DFT results

Calculations on an H atom (nearest O at 0.973 and 2.36 Å; its O has Ga at 2.07 Å (which has 5 O), Zn at 2.15 Å (4 O), In at 2.32 Å (5 O)) at interstitial H (charge 0; as a hydroxyl; nearest metals Ga at 2.4 Å, Zn at 2.6 Å, In at 2.7 Å, Ga at 3.2 Å and Zn at 3.2 Å) in amorphous InGaZnO4 of low density (4.75 g/cm³) with HSE06 on r2SCAN geometries (remark: a learned potential made the glass; it may ionize in a larger cell) yield a l = 0 component of the spin population in the atom's PAW augmentation sphere of 0.000 electrons. Calculations on an O atom (neighbours Zn at 1.91 Å (which has 3 O), Zn at 1.94 Å (4 O), Zn at 2.01 Å (4 O), Zn at 2.14 Å (4 O); 3.49 Å from the defect) at an O vacancy holding one H (charge 0; as H on metal; the missing O was bonded to 2 In and 2 Zn; nearest metals In at 2.0 Å, Zn at 2.1 Å, In at 2.2 Å, Zn at 2.2 Å and Zn at 3.5 Å) in a-In–Ga–Zn–O with cation ratio In:Ga:Zn = 1:1:2 with LAK on r2SCAN geometries (remark: a learned potential made the glass; this form is never the stable one in HSE06) yield a l = 0 component of the spin population in the atom's PAW augmentation sphere of 0.003 electrons and a p-projected spin density integrated over the atomic PAW sphere of 0.038 electrons. Calculations on a Ga atom (neighbours O at 1.87, 1.94, 1.98 and 2.08 Å; H at 1.65 Å; nearest metal Ga at 2.98 Å; 1.65 Å from the defect) at an O vacancy holding one H (charge 0; as H on metal; the missing O was bonded to 3 Ga; nearest metals Ga at 1.8 Å, Ga at 1.9 Å, Ga at 2.5 Å, Ga at 3.0 Å and Zn at 3.0 Å) in amorphous Ga-Zn-O with Ga:Zn = 5:1 with LAK on r2SCAN geometries (remark: a learned potential made the glass; this form is never the stable one in HSE06) yield a l = 0 component of the spin population in the atom's PAW augmentation sphere of 0.023 electrons, a p-projected spin density integrated over the atomic PAW sphere of 0.022 electrons and a d contribution to the atomic spin moment inside the PAW sphere of 0.005 electrons. With r²SCAN, we obtain for an In atom (neighbours O at 2.09, 2.14, 2.15, 2.25 and 2.33 Å; nearest metal Zn at 3.09 Å; 2.21 Å from the defect) at an O vacancy with one H 3.1 Å away (charge 0; as H on metal; the missing O was bonded to 3 In and 1 Zn; the metals nearest to the vacant site are In at 1.8 Å, In at 2.2 Å, In at 2.2 Å, In at 3.4 Å and In at 3.5 Å) in amorphous In-Zn-O with In:Zn = 2:1 (remark: a learned potential made the glass; the structure isn't a minimum in HSE06; this form is never the stable one in HSE06) a l = 0 component of the spin population in the atom's PAW augmentation sphere of 0.006 electrons, a p-projected spin density integrated over the atomic PAW sphere of 0.005 electrons and a d contribution to the atomic spin moment inside the PAW sphere of 0.005 electrons.